DFT results

Y₂Si₂O₇ (amorphous), one Kr atom, lowest-energy site in one cell, centered 2 Å from the nearest atom of the pristine glass, shortest contact Kr–O 2.89 Å by r2SCAN+rVV10 (remark: not checked against measurements; a learned potential made the glass; bonds of the glass change) → dissolution energy (referenced to the free gas, negative if favorable) 1.06 eV, ZPE correction to the solution energy 0.02 eV